Calculations on Ta2AgCo3Ni2 [Cmmm] with HSE06 yield a density of states within about 0.2 eV of the Fermi level of 0.222 states/eV per atom.
With GFN1-xTB (tight binding), we obtain for ordered Sn0.5Ge0.5Si2N4 [I-4] a calculated band gap of 2.43 eV.
With PBEsol+SOC, we obtain for YbMn2Sn2 [I4/mmm] (on the lattice of YbMn2Ge2) (remark: 4f levels left out) a calculated band gap of 0.00 eV.
With OFR2, we obtain for NiRhF6 [P-3] a magnetic moment of 0.21 μB/atom.
With MACE-MPA-0 (machine-learned potential), we obtain for ordered CuS0.5Te0.5 [I-42d] a bulk modulus of 59 GPa.
Calculations on ScBiSeTe2 [R-3m] with HSE06+D3(BJ) yield a calculated smallest direct gap of 1.176 eV.
Calculations on mercury(II) cyanamide [P2_1/c] with HSE06 yield a calculated band gap of 3.21 eV.
With r2SCAN, we obtain for brownmillerite barium indate (remark: doubtful) a hole mass (harmonic mean over directions) of 0.719 m_e.
Calculations on Pd4In3Sn3 [Pm] with r2SCAN+D3(BJ) (remark: doubtful: it includes the strain energy of another functional's geometry) yield an energy relative to the P2/c order of -4.572 meV/atom.
Calculations on Ca2MoSeO8 [I-4] (+5.4% [110]/[001] shear strain) with PET-MAD-S 1.6 (machine-learned potential) yield an energy relative to the unstrained cell of 4.455 meV/atom and a shear stress of 2.059 GPa.
Calculations on ScTi5N6 [C2/m] with GFN1-xTB (tight binding) yield a volume of 9.3 Å³/atom.
With BEEF-vdW, we obtain for PtV2SnS8 [P2/m] (remark: doubtful: it relaxed to a cell whose proportions differ from the given one's by over 8%) a volume of 21.7 Å³/atom.